| Formula | Space group | System | Theory | Remark | Hole effective mass (harmonic mean over directions) [mₑ] |
|---|---|---|---|---|---|
| C6H2B2Cl2O4 | P-1 | at 2 GPa | HSE06+D3(BJ) | doubtful | 1.462 |
| carbon disulfide (CS2) | Cmce, no. 64 | at 4 GPa | HISS | doubtful | 0.704 |
| C4H12Br6O4Ta2 | P-1, no. 2 | at 1 GPa | HSE12+SOC | doubtful | 4.186 |
| C10H18 | P2_1/c, no. 14 | at 2 GPa | r2SCAN+D3(BJ) | - | 1.860 |